First-principles data

crystal & space group & theory & result \\
\hline
monoclinic AlCuMgTe$_{3}$ & Cm, monoclinic & HSE06 & computed electronic band gap 1.82 eV \\
tetragonal AgNb$_{2}$ & P4/nmm, tetragonal & PBEsol & density of states within about 0.2 eV of the Fermi energy 0.824 states/eV per atom \\